Task: estimate the HSE06 result for BaMg6Ag2Au2 (space group Amm2).
Answer: density of states N(E) averaged over approximately EF ± 0.4 eV 0.409 states/eV per atom

Task: estimate the r2SCAN result for a neutral nitrogen monovacancy in scandium hafnium nitride (Sc2HfN2) (space group R-3m, #166) (35-atom host supercell).
Answer: density of states N(E) averaged over approximately EF ± 0.4 eV 0.582 states/eV per atom

Task: estimate the MS0 result for a tungsten substitutional on zirconium in zirconium sulfide (ZrS) (space group P4/nmm, #129) (1 out of 16).
Answer: density of states N(E) averaged over approximately EF ± 0.4 eV 0.476 states/eV per atom

Task: estimate the AM05 result for a neutral interstitial hydrogen atom in scandium silicide (Sc3Si5) (space group P31m, #157) (24-atom host supercell).
Answer: density of states N(E) averaged over approximately EF ± 0.4 eV 0.280 states/eV per atom

Task: estimate the PBEsol result for Mg2AuAg (space group Fm-3m).
Answer: density of states N(E) averaged over approximately EF ± 0.4 eV 0.275 states/eV per atom

Q: What does PBEsol give for intermetallic NiCu3Al2 (space group C2/m, #12)?
A: The density of states N(E) averaged over approximately EF ± 0.4 eV is 0.572 states/eV per atom.

Q: What does AM05 give for intermetallic MnRh3Ga2 (space group P-3m1, #164)?
A: The density of states N(E) averaged over approximately EF ± 0.4 eV is 0.385 states/eV per atom, the spin polarization near the Fermi level is 38.36 % and the largest local spin magnetic moment μ_spin is 3.674 μ_B.

Q: What does MS-PBEl give for iron copper germanide (FeCuGe4) (space group Fmmm, #69)?
A: The density of states N(E) averaged over approximately EF ± 0.4 eV is 0.373 states/eV per atom.

Q: What does HSE06 give for a lithium substitutional on cobalt in NaGdCoWO6 (space group P21, #4) (1 out of 4)?
A: The density of states N(E) averaged over approximately EF ± 0.4 eV is 0.000 states/eV per atom, the net spin magnetisation per cell is 38 μ_B and the largest local spin magnetic moment μ_spin is 6.947 μ_B.

Task: estimate the HSE06 result for intermetallic Pd4Ag (space group C2/m, #12).
Answer: density of states N(E) averaged over approximately EF ± 0.4 eV 0.982 states/eV per atom

Q: What does v2-sregTM give for a selenium substitutional on tellurium in zirconium telluride (Zr3Te) (space group P4/mmm, #123) (1 out of 8)?
A: The density of states N(E) averaged over approximately EF ± 0.4 eV is 0.908 states/eV per atom.

Task: estimate the mBEEF result for a mercury substitutional on aluminum in strontium rhodium aluminum silicide (SrRhAl4Si2) (space group P4/mmm, #123) (1 out of 16).
Answer: density of states N(E) averaged over approximately EF ± 0.4 eV 0.216 states/eV per atom

Task: estimate the r2SCAN result for a molybdenum substitutional on titanium (site 2 of 3) in hafnium titanium nitride (HfTi3N4) (space group C2/m, #12) (1 out of 18).
Answer: density of states N(E) averaged over approximately EF ± 0.4 eV 0.388 states/eV per atom

Q: What does r2SCAN-L give for a tin substitutional on gallium (next to 8 Ga and 4 La) in intermetallic LaScGa6 (space group P4/mmm, #123) (1 out of 24)?
A: The density of states N(E) averaged over approximately EF ± 0.4 eV is 0.434 states/eV per atom.

Q: What does optB88-vdW give for Sc2Co4MgZn (space group Amm2)?
A: The density of states N(E) averaged over approximately EF ± 0.4 eV is 0.889 states/eV per atom.

Q: What does PBEsol give for a cobalt substitutional on iron in cubic perovskite SrFeO3 (1 out of 8)?
A: The density of states N(E) averaged over approximately EF ± 0.4 eV is 0.257 states/eV per atom, the spin polarization near the Fermi level is -33.31 % and the largest local spin magnetic moment μ_spin is 2.716 μ_B.

Q: What does HSE06 give for Pd substituting for Si in A15 Mo3Si (space group Pm-3n) (25% Pd)?
A: The density of states N(E) averaged over approximately EF ± 0.4 eV is 0.403 states/eV per atom.

Task: estimate the MS0 result for a niobium substitutional on tantalum (next to 6 Se) in Ta2W2Se7Te (space group Pm, #6) (Nb doping level: 25%).
Answer: density of states N(E) averaged over approximately EF ± 0.4 eV 0.460 states/eV per atom

Q: What does SCAN+rVV10 give for a gold substitutional on zinc in intermetallic Y4Ag3Zn (space group P4/mmm, #123) (1 out of 4)?
A: The density of states N(E) averaged over approximately EF ± 0.4 eV is 0.623 states/eV per atom.

Task: estimate the PBEsol result for a neutral B interstitial in La2Pd6B (space group P-3m1) (27-atom cell).
Answer: density of states N(E) averaged over approximately EF ± 0.4 eV 0.299 states/eV per atom

Q: What does AM05 give for a neutral Ti vacancy (next to 1 Co, 5 Pt, 5 Si and 4 Ti) in Ti4CoPt3Si4 (space group Pm) (24-atom cell)?
A: The density of states N(E) averaged over approximately EF ± 0.4 eV is 0.686 states/eV per atom.

Task: estimate the r2SCAN+D3(BJ) result for a vanadium substitutional on hafnium (10-fold site) in hafnium telluride (Hf3Te2) (space group I4/mmm, #139) (1 out of 15).
Answer: density of states N(E) averaged over approximately EF ± 0.4 eV 0.502 states/eV per atom

Task: estimate the PBEsol result for an antimony substitutional on germanium in La2Ni4GeP3 (space group P-4m2, #115) (1 out of 4).
Answer: density of states N(E) averaged over approximately EF ± 0.4 eV 0.531 states/eV per atom

Q: What does r2SCAN give for Mo substituting for V in ZnV2O4 (space group I41/amd) (1 in 8) (remark: doubtful: the cell isn't fully relaxed)?
A: The density of states N(E) averaged over approximately EF ± 0.4 eV is 0.285 states/eV per atom, the spin polarization near the Fermi level is 10.67 %, the net spin magnetisation per cell is 0.103 μ_B and the largest local spin magnetic moment μ_spin is 1.624 μ_B.